Calculated properties

| Crystal | Case | Functional | Remark | Distance covered in the barrier-crossing hop [Å] | Maximum net displacement of a glass atom in the jump over the barrier [Å] | Single-jump E$_a$ from the less stable side (coarser settings) [eV] | E$_m$ of that single hop from its lower-energy site (coarser settings) [eV] |
|---|---|---|---|---|---|---|---|
| amorphous SiO2 of low density | one Ne atom, at one cell's bottleneck, centred 2.95 Å from the nearest atom of the undisturbed glass, closest contact Ne to O 2.96 Å | r2SCAN+rVV10 | the glass is a bond-switching model; the top is approximate, as no saddle converged | 2.0 | 0.0 | 0.00 | 0.02 |